Q: What does PBEsol give for zinc blende SiGe?
A: The mean electron mass is 0.26 m_e.

Task: estimate the TPSS result for cadmium metastannate (space group #12) (ε_[010] = -2.4%, uniaxial).
Answer: mean electron mass 0.20 m_e

Q: What does r²SCAN give for 21R-carborundum (under biaxial strain of +2% in the (0001) plane)?
A: The mean electron mass is 0.42 m_e.
Measurements on unstrained SiC (phase not stated) find an electron mass of 0.6 m_e (mean value).

Q: What does PBE give for InSc3O6 (space group #6) (pressurized to 8 GPa)?
A: The mean electron mass is 0.54 m_e.

Q: What does r²SCAN give for Y2AlN3 (space group #164) (pressurized to 8 GPa)?
A: The mean electron mass is 0.28 m_e.

Q: What does mBJ give for MgZrS3 (space group #1)?
A: The mean electron mass is 0.78 m_e.

Q: What does PBE give for an ultrathin sheet of GeSnI4 (+1.5% in-plane biaxial strain)?
A: The mean electron mass is 0.26 m_e.

Q: What does GFN1-xTB (tight binding) give for Si2GeN4 (space group P21/m) (-2.4% biaxial strain in the (100) plane)?
A: The mean electron mass is 1.11 m_e.

Task: estimate the r²SCAN result for Li5PS4Cl2 (space group #38) (+1.5% strain along [010], no Poisson relaxation).
Answer: mean electron mass 1.20 m_e

Task: estimate the PBE result for HfZrTi2O8 (space group #21).
Answer: mean electron mass 0.73 m_e

Task: estimate the LDA result for an ultrathin sheet of ZrSSe.
Answer: mean electron mass 0.38 m_e

Task: estimate the PBEsol result for Sn4S5Se3 (space group Cm) (-3% biaxial strain in the (001) plane).
Answer: mean electron mass 0.36 m_e